| Formula | Symmetry | System | Functional | Remark | Direction-averaged hole mass m_h (harmonic mean) [m0] |
|---|---|---|---|---|---|
| germanium dioxide (GeO2) | C2/c, no. 15 | -0.8% (001) biaxial strain | DFT (PBE) | doubtful | 5.990 |
| MgSn3O4 | Pm | - | revTPSS | - | 0.902 |